DFT (r2SCAN) run on WGe2 in No. 69 finished: near-Fermi-level density of states (DOS, window half-width ≈ 0.4 eV) = 0.228 states/eV per atom
DFT (r2SCAN) run on Ru in No. 166 finished: near-Fermi-level density of states (DOS, window half-width ≈ 0.4 eV) = 0.861 states/eV per atom
DFT (r2SCAN) run on FeNiB in Pmma, neutral B vacancy (next to 3 Fe and 6 Ni), 36-atom cell finished: near-Fermi-level density of states (DOS, window half-width ≈ 0.4 eV) = 0.659 states/eV per atom, spin polarization around the Fermi energy = -56.93 %, total spin moment ms of the cell = 35.77 μ_B, highest spin magnetic moment among all atomic sites = 2.822 μ_B
DFT (r2SCAN) run on tetragonal Cr2B, Ga incorporated on the B sublattice (Ga_B), 1 out of 8 finished: near-Fermi-level density of states (DOS, window half-width ≈ 0.4 eV) = 0.798 states/eV per atom
r2SCAN+rVV10+SOC run on MgLaCuGa in No. 216, Pb incorporated on the Mg sublattice (Pb_Mg), 1 out of 8 finished: near-Fermi-level density of states (DOS, window half-width ≈ 0.4 eV) = 0.409 states/eV per atom
DFT (LDA) run on Ta2CrRu in No. 225, neutral vacancy on the Ru sublattice (V_Ru), cell size N_atoms = 32 finished: near-Fermi-level density of states (DOS, window half-width ≈ 0.4 eV) = 0.491 states/eV per atom
vdW-DF2 run on Hf2MoPt in P4/mmm, neutral Pt-on-Hf antisite, 32-atom cell finished: near-Fermi-level density of states (DOS, window half-width ≈ 0.4 eV) = 0.706 states/eV per atom
DFT (r2SCAN) run on La2Ag2O5 in No. 12, Zn incorporated on the Ag sublattice (Zn_Ag), 1 out of 8 finished: near-Fermi-level density of states (DOS, window half-width ≈ 0.4 eV) = 0.174 states/eV per atom
DFT-PBEsol run on Sr2Pd4Zn5 in No. 69, neutral vacancy on the Zn sublattice (V_Zn) (site 2 of 3), cell size N_atoms = 33 finished: near-Fermi-level density of states (DOS, window half-width ≈ 0.4 eV) = 0.327 states/eV per atom
DFT (r2SCAN) run on TaWS3Se in No. 1, Bi incorporated on the Se sublattice (Bi_Se) (next to 2 Ta and 1 W), 1 out of 4 finished: near-Fermi-level density of states (DOS, window half-width ≈ 0.4 eV) = 0.358 states/eV per atom
vdW-DF-cx run on Y2PtSi in No. 38 finished: near-Fermi-level density of states (DOS, window half-width ≈ 0.4 eV) = 0.659 states/eV per atom
DFT (r2SCAN) run on Nb12MoAl3 in No. 47, neutral vacancy on the Al sublattice (V_Al) (site 1 of 2), cell size N_atoms = 32 finished: near-Fermi-level density of states (DOS, window half-width ≈ 0.4 eV) = 1.000 states/eV per atom
MS-PBEl run on Zr3Mo3N4 in R32, neutral N interstitial, 40-atom cell finished: near-Fermi-level density of states (DOS, window half-width ≈ 0.4 eV) = 0.467 states/eV per atom
DFT (r2SCAN) run on La6NbO12 in No. 148 finished: near-Fermi-level density of states (DOS, window half-width ≈ 0.4 eV) = 0.863 states/eV per atom
DFT (LDA) run on AgCu2SbSe4 in I-42m, Bi substituting for Sb, 1 in 4 finished: near-Fermi-level density of states (DOS, window half-width ≈ 0.4 eV) = 0.391 states/eV per atom
DFT-PBEsol run on Ir2ZnAl in P4/mmm, neutral Ir vacancy, 32-atom cell finished: near-Fermi-level density of states (DOS, window half-width ≈ 0.4 eV) = 0.361 states/eV per atom
optB88-vdW run on La6Pd6Ag6Al11Ga in No. 35 finished: near-Fermi-level density of states (DOS, window half-width ≈ 0.4 eV) = 0.657 states/eV per atom
r2SCAN+rVV10 run on Cu3Al in No. 139 finished: near-Fermi-level density of states (DOS, window half-width ≈ 0.4 eV) = 0.284 states/eV per atom
r2SCAN+rVV10 run on TiTa3V8 in No. 156, neutral vacancy on the Ta sublattice (v_Ta) (next to 1 Ta, 3 Ti and 12 V), cell size N_atoms = 36 finished: near-Fermi-level density of states (DOS, window half-width ≈ 0.4 eV) = 1.147 states/eV per atom
DFT (r2SCAN) run on PtNi2B in No. 63 finished: near-Fermi-level density of states (DOS, window half-width ≈ 0.4 eV) = 0.658 states/eV per atom, G_Hill = 66.49 GPa, E_Hill = 182.9 GPa, polycrystalline Poisson's ratio ν (Hill average) = 0.375, vL (polycrystal) = 5.090 km/s, transverse sound velocity vt of the polycrystalline aggregate = 2.274 km/s
DFT (r2SCAN) run on La3Zn2CdGa9 in F222 finished: near-Fermi-level density of states (DOS, window half-width ≈ 0.4 eV) = 0.276 states/eV per atom, formation energy referenced to the I-4m2 phases of LaZnGa3 and LaCdGa3 = 0.884 meV atom⁻¹
DFT-PBEsol run on Pd2In3 in No. 164 finished: near-Fermi-level density of states (DOS, window half-width ≈ 0.4 eV) = 0.276 states/eV per atom
hybrid DFT (HSE06) run on Ag5In3 in No. 156 finished: near-Fermi-level density of states (DOS, window half-width ≈ 0.4 eV) = 0.288 states/eV per atom
HSEsol run on Ba3MgAg2 in No. 123, Pt incorporated on the Ag sublattice (Pt_Ag), 1 out of 8 finished: near-Fermi-level density of states (DOS, window half-width ≈ 0.4 eV) = 0.755 states/eV per atom